First-principles data

PBEsol on r2SCAN geometries predicts that Hf on Al's site in ScAl (space group Pm-3m) (rich limits set by the pure elements or spontaneous vacancies, ignoring other compounds) (remark: not checked against measurements) has a Hf impurity formation energy in the Sc-rich limit, referenced to bulk Hf of -0.04 eV and a Hf impurity formation energy in the Al-rich limit, referenced to bulk Hf of 0.90 eV.

HSE06 on r2SCAN geometries gives an extra Rh atom in amorphous SiOₓ with x = 1.5 (charge +3, Fermi level at mid-gap, mean over cells' lowest sites) (remark: not checked against measurements; the glass is a bond-switching model; the glass settled further in some cells) a solution energy relative to an isolated Rh atom of 2.26 eV.

DD-PBE0 on r2SCAN geometries predicts that an extra Au atom in OSG (SiCOH) in which one quarter of the bridges are CH₂ (+2 charge state, Fermi level at the middle of the gap, averaged over supercells using the most stable site in each) (remark: not checked against measurements; the glass is a bond-switching model; charge or spin leaves the guest in some cells; this method may prefer other sites) has a solution energy relative to an isolated Au atom of 3.45 eV.

RPBE on r2SCAN geometries predicts that W_Si in Ni₃Si (nickel silicide) (space group Pm3̄m, no. 221) (remark: not checked against measurements) has a defect formation energy of dissolved W, chemical potentials fixed by bulk W and bulk Si of 1.58 eV.

optB86b-vdW on r2SCAN geometries predicts that Cr on Mo's site in MoP (space group P-6m2) (rich limits set by the pure elements or spontaneous vacancies, ignoring other compounds) (remark: not checked against measurements) has a Cr impurity formation energy in the Mo-rich limit, referenced to bulk Cr of 0.54 eV and a Cr impurity formation energy in the P-rich limit, referenced to bulk Cr of -0.83 eV.

r²SCAN gives Na_Nb in NbSi₂ (niobium silicide) (space group P6₂22, no. 180) (chemical-potential range limited by precipitation of the pure elements or by vacancies forming spontaneously, without other compounds as competing phases) (remark: not checked against measurements) a Na impurity formation energy in the Nb-rich limit, referenced to bulk Na of 4.26 eV and a Na impurity formation energy in the Si-rich limit, referenced to bulk Na of 2.65 eV.

optB86b-vdW on r2SCAN geometries gives Zn_V in VN (vanadium nitride) (space group P6̄m2, no. 187) (chemical-potential range limited by precipitation of the pure elements or by vacancies forming spontaneously, without other compounds as competing phases) (remark: not checked against measurements; a structure wasn't relaxed in its final electronic state) a Zn impurity formation energy in the V-rich limit, referenced to bulk Zn of 4.80 eV and a Zn impurity formation energy in the N-rich limit, referenced to bulk Zn of 2.07 eV.

PBEsol on r2SCAN geometries gives Os_Ti in TiAlN₂ (titanium aluminum nitride) (space group I4₁/amd, no. 141) (atomically ordered alloy) (remark: not checked against measurements) a defect formation energy of dissolved Os, chemical potentials fixed by bulk Os and bulk Ti of 4.96 eV.

HSE06 on r2SCAN geometries predicts that an extra Cd atom in amorphous Si3N4 (charge +1, Fermi level at mid-gap, mean over cells' lowest sites) (remark: not checked against measurements; a learned potential made the glass; the guest binds to a flaw of the glass in some cells; charge or spin leaves the guest in some cells) has a solution energy relative to an isolated Cd atom of 0.99 eV.

RPBE on rescaled r2SCAN geometries gives Oᵢ in MoN (molybdenum nitride) (space group Pnma, no. 62) (minimum-energy configuration, O_N plus kicked-out N, O coordination 6 Mo + 4 N, off-lattice host N, O₂(g) as the O reservoir) (remark: not checked against measurements; the defect's cell may have distorted, which slightly raises its energy; the lowest interstitial has a host atom off its site, which may take a high barrier to reach; in the undisturbed crystal it would dissolve less, bind to vacancies much more strongly and perhaps move faster) a solution energy E_sol excluding zero-point energy of 1.34 eV and a ZPE-corrected solution energy (ZPE from r2SCAN) of 1.36 eV.

r²SCAN predicts that Wᵢ in RhSi (rhodium silicide) (space group Pnma, no. 62) (remark: not checked against measurements; it pushes an atom of Rh off its site) has a W defect formation energy (reference: elemental bulk W) of 4.75 eV.

RPBE on rescaled r2SCAN geometries gives interstitial P in Ni3Al (space group Pm-3m) (most stable site, P next to 6 Ni, P taken from PH3 with release of H2) (remark: not checked against measurements; run without spin, though r2SCAN would give the crystal moments) a solution energy E_sol excluding zero-point energy of 0.37 eV and a ZPE-corrected solution energy (ZPE from r2SCAN) of 0.24 eV.

PBEsol on r2SCAN geometries gives Nb_Si in ZrSi₂ (zirconium silicide) (space group Cmcm, no. 63) (most favorable crystallographically distinct site, rich conditions limited only by the pure elements or spontaneous vacancies, no other intermetallics or compounds included) (remark: not checked against measurements) a Nb impurity formation energy in the Zr-rich limit, referenced to bulk Nb of 0.50 eV and a Nb impurity formation energy in the Si-rich limit, referenced to bulk Nb of 1.63 eV.

RPBE on rescaled r2SCAN geometries gives Pᵢ in Ti₂AlC (titanium aluminum carbide) (space group P6₃/mmc, no. 194) (ground-state configuration, P adjacent to 3 Al and 6 Ti, for PH₃ reacting to give dissolved P and free H₂) (remark: not checked against measurements) a solution energy E_sol excluding zero-point energy of -0.09 eV and a ZPE-corrected solution energy (ZPE from r2SCAN) of -0.26 eV.

r2SCAN on r2SCAN+rVV10 geometries predicts that one N2 molecule in Sc₂O₃ glass (most stable site in a single supercell, center 2.39 Å from the nearest unperturbed host atom, shortest guest–host distance d(N–Sc) = 2.44 Å) (remark: not checked against measurements; a learned potential made the glass; for the intact gas, which may also react with the glass) has an energy of solution from the gas phase (negative if energetically favourable) of 1.43 eV.

RPBE on r2SCAN geometries gives Cd_Os in Os (space group P6₃/mmc, no. 194) (remark: not checked against measurements) a Cd defect formation energy (reference: elemental bulk Cd) of 2.68 eV.

RPBE on rescaled r2SCAN geometries predicts that Br at a vacancy trap on the Ni sublattice of NiSi (nickel silicide) (space group Pnma, no. 62) (Br with 5 Ni and 3 Si neighbors, one Si leaving its site to form the antisite Si_Ni, incl. vacancy formation, μ_Br from Br₂(g), μ_Ni from pure Ni) (remark: not checked against measurements) has a solution energy E_sol excluding zero-point energy of 5.44 eV and a ZPE-corrected solution energy (ZPE from r2SCAN) of 5.46 eV.

DD-PBE0 on r2SCAN geometries predicts that an interstitial La solute atom in hydrogenated amorphous silicon carbonitride SiCN:H (21% H) (+1 charge state, Fermi level at the middle of the gap, averaged over supercells using the most stable site in each) (remark: not checked against measurements; the glass is a bond-switching model; the guest binds to a flaw of the glass in some cells; the glass settled further in some cells) has a solution energy relative to an isolated La atom of -7.73 eV.

HSE06 on r2SCAN geometries predicts that interstitial Ga in amorphous Ga₂O₃ (+3 charge state, Fermi level at the middle of the gap, averaged over supercells using the most stable site in each) (remark: not checked against measurements; a learned potential made the glass) has a solution energy relative to an isolated Ga atom of -6.20 eV.

PBEsol on rescaled r2SCAN geometries predicts that interstitial N in TiSi2 (space group Cmcm) (most stable site, N next to 3 Si and 2 Ti, N taken from N2 gas) (remark: not checked against measurements) has a solution energy E_sol excluding zero-point energy of 0.95 eV and a ZPE-corrected solution energy (ZPE from r2SCAN) of 0.99 eV.

RPBE on r2SCAN geometries predicts that Ag_Ti in TiSi (titanium silicide) (space group Pnma, no. 62) (remark: not checked against measurements) has a defect formation energy of dissolved Ag, chemical potentials fixed by bulk Ag and bulk Ti of 3.25 eV.

RPBE on r2SCAN geometries predicts that Ti_Hf in HfB₂ (hafnium boride) (space group P6/mmm, no. 191) (remark: not checked against measurements; may not be converged with the cell's size) has a defect formation energy of dissolved Ti, chemical potentials fixed by bulk Ti and bulk Hf of 0.08 eV.

PBEsol on r2SCAN geometries predicts that Si_Ru in intermetallic Ru₂Al₃ (space group I4/mmm, no. 139) (chemical-potential range limited by precipitation of the pure elements or by vacancies forming spontaneously, without other compounds as competing phases) (remark: not checked against measurements; may not be converged with the cell's size) has a Si impurity formation energy in the Ru-rich limit, referenced to bulk Si of 1.80 eV and a Si impurity formation energy in the Al-rich limit, referenced to bulk Si of 0.12 eV.

r²SCAN predicts that Crᵢ in Ta₄N₅ (tantalum nitride) (space group I4/m, no. 87) (remark: not checked against measurements) has a Cr defect formation energy (reference: elemental bulk Cr) of 1.21 eV.

r2SCAN+rVV10 on rescaled r2SCAN geometries gives Bᵢ in intermetallic Mo₃Al (space group Pm3̄n, no. 223) (energetically preferred site, surrounded by 5 Mo and 2 Al, B chemical potential from rhombohedral α-B) (remark: not checked against measurements) a solution energy E_sol excluding zero-point energy of 2.53 eV.

DD-PBE0 on r2SCAN geometries predicts that an extra Ni atom in amorphous SiOₓ with x = 1.5 (charge +2, Fermi level at mid-gap, mean over cells' lowest sites) (remark: not checked against measurements; the glass is a bond-switching model; this method may prefer other sites) has a solution energy relative to an isolated Ni atom of 1.40 eV.

optB86b-vdW on r2SCAN geometries gives In_Al in intermetallic OsAl (space group Pm3̄m, no. 221) (remark: not checked against measurements) a defect formation energy of dissolved In, chemical potentials fixed by bulk In and bulk Al of 2.54 eV.

PBEsol on r2SCAN geometries gives Pd_Al in intermetallic NbAl₃ (space group I4/mmm, no. 139) (most favorable crystallographically distinct site, rich conditions limited only by the pure elements or spontaneous vacancies, no other intermetallics or compounds included) (remark: not checked against measurements) a Pd impurity formation energy in the Nb-rich limit, referenced to bulk Pd of -0.84 eV and a Pd impurity formation energy in the Al-rich limit, referenced to bulk Pd of -0.27 eV.

RPBE on rescaled r2SCAN geometries predicts that Clᵢ in NbC (niobium carbide) (space group Fm3̄m, no. 225) (Cl at its most stable position, relative to Cl₂ gas) (remark: not checked against measurements; the defect's cell may have distorted, which slightly raises its energy; the small cell strains the interstitial, raising its energy) has a solution energy E_sol excluding zero-point energy of 6.98 eV and a ZPE-corrected solution energy (ZPE from r2SCAN) of 7.02 eV.

r2SCAN+rVV10 on r2SCAN geometries predicts that interstitial Ti in amorphous Ga₂O₃ (+4 charge state, Fermi level at the middle of the gap, averaged over supercells using the most stable site in each) (remark: not checked against measurements; a learned potential made the glass) has an E_sol vs. bulk Ti of -7.04 eV and a solution energy relative to an isolated Ti atom of -11.91 eV.

PBEsol on r2SCAN geometries gives Snᵢ in Ti₂AlN (titanium aluminum nitride) (space group P6₃/mmc, no. 194) (remark: not checked against measurements; it pushes an atom of Al off its site) a Sn defect formation energy (reference: elemental bulk Sn) of 2.20 eV.

rev-vdW-DF2 on r2SCAN+rVV10 geometries gives one triplet O2 molecule in SnO₂ glass (site of lowest insertion energy in one supercell, nearest atom of the unperturbed glass 2.16 Å from its center, tightest contact O–O 2.27 Å) (remark: not checked against measurements; a learned potential made the glass; the search can miss sites where the gas takes an electron or reacts) an energy of solution from the gas phase (negative if energetically favourable) of 1.88 eV.